DFT results

Formula	Symmetry	System	Functional	Remark	Result
Gd4BiSbN4	P4/mmm, no. 123	at the lattice parameters of Gd4BiSbO4	MACE-MPA-0 (machine-learned potential)	-	G_H 12.68 GPa; E_VRH 35.33 GPa; single-crystal elastic constant C11 66.41 GPa; single-crystal elastic constant C12 45.12 GPa; single-crystal elastic constant C13 52.16 GPa; single-crystal elastic constant C33 69.67 GPa
Cd3Mg2S3Te2	I-4m2, no. 119	-	PET-OMAD-S (machine-learned potential)	-	G_H 15.35 GPa; E_VRH 41.68 GPa; single-crystal elastic constant C11 79.29 GPa; single-crystal elastic constant C12 29.01 GPa; single-crystal elastic constant C13 40.83 GPa; single-crystal elastic constant C33 58.89 GPa
CrNi6Sn	P4/mmm, no. 123	-	PET-OMat-S (machine-learned potential)	-	G_H 81.59 GPa; E_VRH 211.8 GPa; single-crystal elastic constant C11 252.9 GPa; single-crystal elastic constant C12 131.5 GPa; single-crystal elastic constant C13 140.3 GPa; single-crystal elastic constant C33 243.6 GPa
AgPt7	R-3m, no. 166	-	SevenNet-l3i5 (machine-learned potential)	-	G_H 54.06 GPa; E_VRH 149.9 GPa; single-crystal elastic constant C11 323.1 GPa; single-crystal elastic constant C12 185.8 GPa; single-crystal elastic constant C13 163.3 GPa; single-crystal elastic constant C33 311.5 GPa
Sc4S	Cmce, no. 64	-	SevenNet-0 (machine-learned potential)	-	G_H 25.80 GPa; E_VRH 69.19 GPa; Poisson's ratio (Voigt–Reuss–Hill average) 0.341; polycrystalline longitudinal sound velocity 5.880 km/s; isotropic aggregate V_S 2.887 km/s; Debye temperature from elastic constants 340.7 K
NbPdNi2Si4	Pm	-	SevenNet-l3i5 (machine-learned potential)	-	G_H 53.01 GPa; E_VRH 142.6 GPa; Poisson's ratio (Voigt–Reuss–Hill average) 0.345; polycrystalline longitudinal sound velocity 5.858 km/s; isotropic aggregate V_S 2.847 km/s; Debye temperature from elastic constants 398.8 K
InAl3N2As2	Cmm2, no. 35	-	PET-OMAD-S (machine-learned potential)	doubtful: it relaxed to a cell whose proportions differ from the given one's by over 8%	G_H 44.77 GPa; E_VRH 117.0 GPa; Poisson's ratio (Voigt–Reuss–Hill average) 0.306; polycrystalline longitudinal sound velocity 5.913 km/s; isotropic aggregate V_S 3.124 km/s; Debye temperature from elastic constants 405.1 K
FePdSb	P4/nmm, no. 129	-	PET-OMat-S (machine-learned potential)	-	G_H 23.50 GPa; E_VRH 65.63 GPa; single-crystal elastic constant C11 144.1 GPa; single-crystal elastic constant C12 117.4 GPa; single-crystal elastic constant C13 67.31 GPa; single-crystal elastic constant C33 162.6 GPa
Cu4SnSb	P4mm, no. 99	-	SevenNet-l3i5 (machine-learned potential)	-	G_H 17.43 GPa; E_VRH 49.31 GPa; single-crystal elastic constant C11 126.7 GPa; single-crystal elastic constant C12 68.00 GPa; single-crystal elastic constant C13 88.09 GPa; single-crystal elastic constant C33 130.7 GPa
ZrAu5Ag2	I4/mmm, no. 139	-	EAM (force field)	-	G_H 22.22 GPa; E_VRH 62.90 GPa; single-crystal elastic constant C11 136.3 GPa; single-crystal elastic constant C12 110.0 GPa; single-crystal elastic constant C13 121.5 GPa; single-crystal elastic constant C33 142.5 GPa
Sr2Au2Bi	Immm, no. 71	-	MACE-MPA-0 (machine-learned potential)	doubtful: it relaxed to a cell whose proportions differ from the given one's by over 8%	G_H 15.83 GPa; E_VRH 41.66 GPa; relative energy E_rel (reference: Cmmm structure) 18.90 meV atom⁻¹; Poisson's ratio (Voigt–Reuss–Hill average) 0.316; polycrystalline longitudinal sound velocity 2.597 km/s; isotropic aggregate V_S 1.347 km/s
ScPb2TaO6	P21/c	-	MACE-MPA-0+D3(BJ) (machine-learned potential)	-	G_H 65.26 GPa; E_VRH 172.6 GPa; relative energy E_rel (reference: Fm-3m structure) -17.66 meV atom⁻¹; Poisson's ratio (Voigt–Reuss–Hill average) 0.322; polycrystalline longitudinal sound velocity 5.244 km/s; isotropic aggregate V_S 2.686 km/s
Lu2S2Te	P-3m1, no. 164	-	PET-OMat-S (machine-learned potential)	-	G_H 21.89 GPa; E_VRH 59.20 GPa; single-crystal elastic constant C11 93.21 GPa; single-crystal elastic constant C12 58.67 GPa; single-crystal elastic constant C13 51.93 GPa; single-crystal elastic constant C33 89.48 GPa
Na3TaO4	I-42m	-	MACE-MPA-0 (machine-learned potential)	-	G_H 16.71 GPa; E_VRH 44.40 GPa; single-crystal elastic constant C11 55.32 GPa; single-crystal elastic constant C12 34.74 GPa; single-crystal elastic constant C13 37.48 GPa; single-crystal elastic constant C33 58.32 GPa
Cd5Hg3Se6Te2	R3m, no. 160	-	PET-MAD-S 1.6 (machine-learned potential)	-	G_H 14.17 GPa; E_VRH 38.42 GPa; single-crystal elastic constant C11 68.28 GPa; single-crystal elastic constant C12 34.73 GPa; single-crystal elastic constant C13 29.81 GPa; single-crystal elastic constant C33 72.89 GPa
Au2AlGaO4	R-3m, no. 166	-	r2SCAN	-	G_H 68.02 GPa; E_VRH 182.0 GPa; single-crystal elastic constant C11 294.6 GPa; single-crystal elastic constant C12 105.4 GPa; single-crystal elastic constant C13 108.1 GPa
Sc2NiIn8	P4/mmm	-	MACE-MPA-0 (machine-learned potential)	-	G_H 24.95 GPa; E_VRH 65.97 GPa; single-crystal elastic constant C11 95.53 GPa; single-crystal elastic constant C12 44.69 GPa; single-crystal elastic constant C13 46.78 GPa; single-crystal elastic constant C33 89.69 GPa
HfNb2Si2C5	P3m1	-	PET-OMat-S (machine-learned potential)	-	G_H 56.27 GPa; E_VRH 152.5 GPa; single-crystal elastic constant C11 276.6 GPa; single-crystal elastic constant C12 108.0 GPa; single-crystal elastic constant C13 125.2 GPa; single-crystal elastic constant C33 317.6 GPa
La5As4Bi	R-3m	-	SevenNet-l3i5 (machine-learned potential)	-	G_H 28.55 GPa; E_VRH 74.15 GPa; single-crystal elastic constant C11 95.84 GPa; single-crystal elastic constant C12 37.11 GPa; single-crystal elastic constant C13 49.67 GPa; single-crystal elastic constant C33 87.24 GPa
Pb4P5N3	R3	-	PET-OMat-S (machine-learned potential)	-	G_H 5.83 GPa; E_VRH 16.20 GPa; single-crystal elastic constant C11 26.93 GPa; single-crystal elastic constant C12 21.25 GPa; single-crystal elastic constant C13 19.78 GPa; single-crystal elastic constant C33 48.36 GPa
ZrNi2Sb2	I4/mmm, no. 139	-	PET-OMat-S (machine-learned potential)	-	G_H 25.01 GPa; E_VRH 70.04 GPa; single-crystal elastic constant C11 158.9 GPa; single-crystal elastic constant C12 97.64 GPa; single-crystal elastic constant C13 98.20 GPa; single-crystal elastic constant C33 145.4 GPa
AgMnS2	P63/mmc, no. 194	-	MACE-MPA-0 (machine-learned potential)	-	G_H 21.70 GPa; E_VRH 55.53 GPa; single-crystal elastic constant C11 58.78 GPa; single-crystal elastic constant C12 10.40 GPa; single-crystal elastic constant C13 35.25 GPa; single-crystal elastic constant C33 163.9 GPa
Na2CuCl3	I4/mmm, no. 139	-	MACE-MPA-0 (machine-learned potential)	-	G_H 12.51 GPa; E_VRH 32.23 GPa; single-crystal elastic constant C11 37.64 GPa; single-crystal elastic constant C12 12.89 GPa; single-crystal elastic constant C13 20.55 GPa; single-crystal elastic constant C33 52.20 GPa
Cu2B2S3Se	P1	-	PET-OMAD-S (machine-learned potential)	-	G_H 60.44 GPa; E_VRH 154.2 GPa; largest normal-mode wavenumber at the simulation cell's Brillouin-zone center 655.6 cm-1; total energy minus that of the C2 configuration in which 50% of pairs are unlike 2.855 meV atom⁻¹; Poisson's ratio (Voigt–Reuss–Hill average) 0.276; polycrystalline longitudinal sound velocity 6.470 km/s
Sr4Ga6O12S	I-43m	-	r2SCAN	-	G_H 18.95 GPa; E_VRH 52.86 GPa; single-crystal elastic constant C11 103.8 GPa; single-crystal elastic constant C12 73.26 GPa; single-crystal elastic constant C44 21.91 GPa
Tl2PdF3Br	Amm2, no. 38	-	SevenNet-l3i5 (machine-learned potential)	-	G_H 5.34 GPa; E_VRH 13.90 GPa; Poisson's ratio (Voigt–Reuss–Hill average) 0.302; polycrystalline longitudinal sound velocity 1.710 km/s; isotropic aggregate V_S 0.910 km/s; Debye temperature from elastic constants 104.9 K
InAlS3	Pm-3m, no. 221	-	SevenNet-0 (machine-learned potential)	-	G_H 9.15 GPa; E_VRH 26.29 GPa; single-crystal elastic constant C11 104.4 GPa; single-crystal elastic constant C12 52.85 GPa; single-crystal elastic constant C44 3.77 GPa; Poisson's ratio (Voigt–Reuss–Hill average) 0.437
davemaoite (CaSiO3)	Pm-3m, no. 221	-	WC	-	G_H 161.8 GPa; E_VRH 393.5 GPa; single-crystal elastic constant C11 377.0 GPa; single-crystal elastic constant C12 158.2 GPa; single-crystal elastic constant C44 210.2 GPa
Ag4InGaB2S8	C2, no. 5	-	MACE-MPA-0 (machine-learned potential)	-	G_H 20.26 GPa; E_VRH 55.04 GPa; Poisson's ratio (Voigt–Reuss–Hill average) 0.358; polycrystalline longitudinal sound velocity 4.443 km/s; isotropic aggregate V_S 2.088 km/s; Debye temperature from elastic constants 257.9 K
UCo2Ni2In	Pm, no. 6	-	SevenNet-0 (machine-learned potential)	-	G_H 26.25 GPa; E_VRH 74.53 GPa; largest normal-mode wavenumber at the simulation cell's Brillouin-zone center 297.6 cm-1; ΔE vs. Imm2 order -4.604 meV atom⁻¹; Poisson's ratio (Voigt–Reuss–Hill average) 0.420; polycrystalline longitudinal sound velocity 4.055 km/s
TiPtPb	F-43m, no. 216	-	LDA	-	G_H 48.41 GPa; E_VRH 130.9 GPa; single-crystal elastic constant C11 201.3 GPa; single-crystal elastic constant C12 120.0 GPa; single-crystal elastic constant C44 54.38 GPa
Sb3AuO6	P2/m, no. 10	-	MACE-MPA-0 (machine-learned potential)	-	G_H 24.92 GPa; E_VRH 67.85 GPa; Poisson's ratio (Voigt–Reuss–Hill average) 0.361; polycrystalline longitudinal sound velocity 4.052 km/s; isotropic aggregate V_S 1.888 km/s; Debye temperature from elastic constants 253.2 K